{"formula": "monoclinic MoSeTe", "sg": "C2/m, no. 12", "xc": "rev-vdW-DF2", "enthalpy of formation [eV atom⁻¹]": -0.4}
{"formula": "trigonal Pb7HgSe7Te", "sg": "P3m1, no. 156", "xc": "PET-OMat-S (machine-learned potential)", "enthalpy of formation [eV atom⁻¹]": -0.4}
{"formula": "trigonal VNb2CN2", "sg": "P-3m1, no. 164", "xc": "TPSS", "enthalpy of formation [eV atom⁻¹]": -0.9}
{"formula": "tetragonal Co2CuAl", "sg": "P4/mmm, no. 123", "xc": "rev-vdW-DF2", "remark": "doubtful: it includes the strain energy of another functional's geometry", "enthalpy of formation [eV atom⁻¹]": -0.2}
{"formula": "trigonal TiSn2S6", "sg": "P-31m, no. 162", "xc": "r2SCAN+rVV10", "enthalpy of formation [eV atom⁻¹]": -0.8}
{"formula": "hexagonal MgZrPd2", "sg": "P6_3/mmc, no. 194", "xc": "vdW-DF-cx", "enthalpy of formation [eV atom⁻¹]": -0.6}
{"formula": "orthorhombic Hg2SnSTeSe", "sg": "Cmcm, no. 63", "xc": "r2SCAN+rVV10", "remark": "doubtful: it includes the strain energy of another functional's geometry", "enthalpy of formation [eV atom⁻¹]": -0.2}
{"formula": "orthorhombic Hf3Zr2In3", "sg": "Immm, no. 71", "xc": "r2SCAN meta-GGA", "enthalpy of formation [eV atom⁻¹]": -0.3}